Calculated properties

| Formula | Case | Theory | Remark | Zero-point correction to the activation barrier (from the adsorbed state) [eV] | Zero-point correction to the transition-state energy (relative to the separated reactants) [eV] | Zero-point correction to the adsorption energy before reaction [eV] | Zero-point correction to the reaction energy (from the separated reactants to the separated products) [eV] |
|---|---|---|---|---|---|---|---|
| SiO2(101) surface in the α-cristobalite phase with a silanol number of 4.9 OH/nm² (single silanols) | etch step (*O)HfF3 + HF(g) → *OH + HfF4(g) (HF breaking the last Hf-O back bond; once the site has reacted with 2 HF; Hf in place of the reacting Si atom; the site also has a dative bond to *OH), 1.63 nm² slab model | r2SCAN+rVV10 | the reference surface relaxed to a lower form | 0.04 | 0.12 | 0.08 | 0.06 |
| Si(100)-(2×1), with one H on each dimer atom | reaction Si-H* + Hf(MeCp)2Me(OMe) → Si-Hf(MeCp)2(OMe)* + CH4 (ligand exchange on a hydrogen-ended surface), 1.18 nm² cell | r2SCAN+rVV10 | - | -0.06 | -0.05 | 0.01 | 0.05 |